Co3TiS5 in C2/m by r2SCAN+rVV10 → net magnetic moment μ 0.07 Bohr magnetons per atom
MgZrAs2Se6 in Pc by r2SCAN+rVV10 → net magnetic moment μ 0.00 Bohr magnetons per atom
YInW2N6 in Pmc21 by r2SCAN meta-GGA → net magnetic moment μ 0.00 Bohr magnetons per atom
CuHgO2 in I41/a by r2SCAN+U → net magnetic moment μ 0.00 Bohr magnetons per atom
Y2ZrN2S2 in P2/c by r2SCAN+rVV10 → net magnetic moment μ 0.00 Bohr magnetons per atom
In2AlN2 in P21 by r2SCAN meta-GGA → net magnetic moment μ 0.00 Bohr magnetons per atom
BaIrP in P213 by r2SCAN meta-GGA → net magnetic moment μ 0.00 Bohr magnetons per atom
NaMo3Se3 in P63/m by r2SCAN+rVV10 → net magnetic moment μ 0.00 Bohr magnetons per atom
Ba3IrO5 in C2/c by r2SCAN meta-GGA (remark: the magnetic order is undecided) → net magnetic moment μ 0.04 Bohr magnetons per atom
KBC2O6 in C2 by r2SCAN meta-GGA → net magnetic moment μ 0.00 Bohr magnetons per atom
Ti4FeCoRh4Sn4 in P-42m by r2SCAN meta-GGA → net magnetic moment μ 0.05 Bohr magnetons per atom
Cu3Re2O10 in R-3m by r2SCAN+U (remark: the magnetic order is undecided) → net magnetic moment μ 0.07 Bohr magnetons per atom